Compound & Symmetry & Case & Functional & Result \\
\hline
trigonal Tl$_2$WO$_4$ & No. 164 & - & HSE06 & calculated band gap 4.02 eV \\
monoclinic Zn$_5$In$_2$Te$_8$ & No. 5 & - & HSE06 & formation energy -0.55 eV/atom \\
rhombohedral CaNi$_3$ & No. 166 & - & r2SCAN+rVV10 & width of the hyperbolic range of photon energy 0.00 eV; chroma C* 4; lightness L* 81; redness a* 0.00; yellowness b* 4; least plasma energy over polarisations 2.73 eV \\
LiLa2Sn6 & Cmm2 & no spin & r2SCAN & volume 27.5 Å³/atom \\